VFe6Co5 (Cmmm) by optB88-vdW (remark: doubtful) => electronic DOS in a window of about ±0.4 eV centered on the Fermi energy 0.904 states/eV per atom, spin polarisation in the vicinity of the Fermi level -49.95 %, largest local magnetic moment (spin contribution) 2.710 μB
Mg2Sc2AlGaO8 (Pm) by DFT-LDA (remark: doubtful) => direction-averaged hole mass mh (harmonic mean) 2.086 m_e
PtAg5 (P-3m1) by EAM (force field) => elastic stiffness coefficient c44 29.15 GPa, ν_VRH 0.359, longitudinal sound velocity vl (polycrystalline) 3.677 km/s, vt (polycrystal) 1.724 km/s, elastic-constant Debye temperature TD 227.4 K
trigonal PbGe2SnTe5 (P3m1, No. 156), at 0.5 GPa by r2SCAN+rVV10 (remark: doubtful) => electronic DOS in a window of about ±0.2 eV centered on the Fermi energy 0.390 states/eV per atom